r²SCAN gives Ni2Nb3Si (space group Fd-3m) an elastic constant (C11) of 255 GPa, an elastic constant (C12) of 171 GPa and an elastic constant (C44) of 85.4 GPa.

r²SCAN gives InRh3Hf2 (space group P4/mmm) a mean Bader basin volume (Hf) of 12.8 Å³, a mean Bader basin volume (Rh) of 20.1 Å³ and a mean Bader basin volume (In) of 16.4 Å³.

r²SCAN+rVV10 predicts that CsIBr2 (space group R-3m) has a distance to the next valence band of 0.00 eV.

r²SCAN+U predicts that Ti2Ca3Si4O14 (space group C2/c) has a hole mass (along c) of 2.2 m_e.